Sc on Rh's site in Rh (Fm-3m) was studied in RPBE (remark: the same calculation in PBEsol missed its lab check), where its isotropic elastic dipole (positive for lattice expansion) equals 6.8 eV. Within HSE, an osmium dopant on a magnesium site in rock salt magnesia (in its lowest form at each charge) (remark: not checked against measurements) is found to have an isotropic elastic dipole in charge state 0 (positive for lattice expansion) of 1.9 eV. Within HSE, a native boron interstitial in cubic boron nitride (BN) (F-43m, cubic) (in its lowest form at each charge) (remark: not checked against measurements) is found to have an isotropic elastic dipole in charge state +3 with the Fermi level at the VBM (positive for lattice expansion) of 20.0 eV. Within GGA-PBEsol, Ti on Co's site in Co (Fm-3m) (remark: the same calculation in RPBE missed its lab check) is found to have an isotropic elastic dipole (positive for lattice expansion) of 4.5 eV. A boron dopant on a nitrogen site in rock salt titanium mononitride (Fm-3m, cubic) was studied in GGA-PBEsol (remark: not checked against measurements), where its isotropic elastic dipole (positive for lattice expansion) equals 5.7 eV. Within r²SCAN, the ruthenium interstitial in silicon-I (in its lowest form at each charge) is found to have an isotropic elastic dipole in charge state -1 with the Fermi level at the VBM (positive for lattice expansion) of -0.4 eV. A substitutional zinc dopant in fcc iridium (Fm-3m, cubic) was studied in RPBE (remark: the same calculation in PBEsol missed its lab check), where its isotropic elastic dipole (positive for lattice expansion) equals -0.5 eV. Interstitial N in Al (Fm-3m) (in the lowest form on its migration path) was studied in r²SCAN (remark: the same calculation in PBEsol missed its lab check), where its isotropic elastic dipole (positive for lattice expansion) equals 6.6 eV. Within RPBE, a lattice vacancy in face-centered cubic platinum (in the lowest form on its migration path) (remark: the same calculation in PBEsol missed its lab check) is found to have an isotropic elastic dipole (positive for lattice expansion) of -9.9 eV. The chromium interstitial in zinc blende silicon carbide (in the lowest form on its migration path) was studied in HSE (remark: not checked against measurements), where its isotropic elastic dipole in charge state +1 with the Fermi level at the VBM (positive for lattice expansion) equals 18.3 eV. The sodium interstitial in diamond-cubic germanium (in the lowest form on its migration path) was studied in HSE (remark: the same calculation in r2SCAN missed its lab check), where its isotropic elastic dipole in charge state +1 with the Fermi level at the VBM (positive for lattice expansion) equals 7.8 eV. Cr on Sc's site in L12 Al3Sc (Pm-3m) was studied in r²SCAN (remark: not checked against measurements), where its isotropic elastic dipole (positive for lattice expansion) equals -4.0 eV. Within GGA-PBEsol, a substitutional niobium dopant in cubic copper (Cu) (Fm-3m, cubic) (remark: this method missed its lab check) is found to have an isotropic elastic dipole (positive for lattice expansion) of 8.1 eV. An aluminum-site vacancy in B2 ruthenium aluminide (Pm-3m, cubic) was studied in RPBE (remark: not checked against measurements), where its isotropic elastic dipole (positive for lattice expansion) equals -7.2 eV. A native fluorine interstitial in cubic calcium fluoride (in its lowest form at each charge) was studied in DD-r2SCAN (remark: not checked against measurements), where its isotropic elastic dipole in charge state -1 with the Fermi level at the VBM (positive for lattice expansion) equals 4.8 eV. Within RPBE, a vacancy of Ni in Ni (Fm-3m) (in the lowest form on its migration path) (remark: this method missed its lab check) is found to have an isotropic elastic dipole (positive for lattice expansion) of -4.3 eV. A tantalum-site vacancy in rock salt tantalum monocarbide was studied in RPBE (remark: not checked against measurements), where its isotropic elastic dipole (positive for lattice expansion) equals -5.2 eV. Within RPBE, an antimony dopant on a cobalt site in fluorite-type cobalt disilicide (remark: not checked against measurements) is found to have an isotropic elastic dipole (positive for lattice expansion) of 23.5 eV. A substitutional titanium dopant in fcc elemental silver was studied in GGA-PBEsol (remark: this method missed its lab check), where its isotropic elastic dipole (positive for lattice expansion) equals -0.1 eV. A phosphorus dopant on a nickel site in beta-nickel monoaluminide was studied in GGA-PBEsol (remark: not checked against measurements), where its isotropic elastic dipole (positive for lattice expansion) equals 5.4 eV. Within GGA-PBEsol, the copper interstitial in cubic gallium(III) phosphide (in the lowest form on its migration path) (remark: not checked against measurements) is found to have an isotropic elastic dipole in charge state +1 with the Fermi level at the VBM (positive for lattice expansion) of 4.6 eV. Within r²SCAN, a selenium dopant on a silicon site in zinc blende Si0.5Ge0.5 (an ordered alloy, in its lowest form at each charge) (remark: not checked against measurements) is found to have an isotropic elastic dipole in charge state 0 (positive for lattice expansion) of 5.0 eV. Within GGA-PBEsol, a silicon-site vacancy in cubic nickel disilicide (NiSi2) (Fm-3m, cubic) (remark: not checked against measurements) is found to have an isotropic elastic dipole (positive for lattice expansion) of -8.4 eV. An arsenic dopant on an indium site in ZB indium(III) phosphide (in its lowest form at each charge) was studied in DD-r2SCAN, where its isotropic elastic dipole in charge state +1 with the Fermi level at the VBM (positive for lattice expansion) equals -1.2 eV. A vacancy of Fe in bcc Fe (Im-3m) was studied in GGA-PBEsol (remark: the same calculation in RPBE missed its lab check), where its isotropic elastic dipole (positive for lattice expansion) equals -6.0 eV. A substitutional cobalt dopant in bcc niobium metal was studied in r²SCAN (remark: the same calculation in PBEsol missed its lab check), where its isotropic elastic dipole (positive for lattice expansion) equals -7.9 eV. A substitutional silicon dopant in body-centered cubic tantalum metal was studied in RPBE (remark: the same calculation in PBEsol missed its lab check), where its isotropic elastic dipole (positive for lattice expansion) equals -5.8 eV. Within GGA-PBEsol, B on N's site in rock-salt ZrN (Fm-3m) (remark: not checked against measurements) is found to have an isotropic elastic dipole (positive for lattice expansion) of 7.7 eV.